{"formula": "Ga₂MgSe₂Te₂", "sg": "P1", "case": "Ca atom occupying a Mg lattice site, 1 in every 5 substituted", "xc": "rev-vdW-DF2", "computed widest gap near the Fermi level [eV]": 1.456, "computed gap between filled and empty levels [eV]": 1.456}
{"formula": "Ti₂Cl₃I₃", "sg": "P-62m", "case": "Br atom occupying an I lattice site, 1 in every 9 substituted", "xc": "DD-PBE0", "computed widest gap near the Fermi level [eV]": 1.860, "computed gap between filled and empty levels [eV]": 1.860}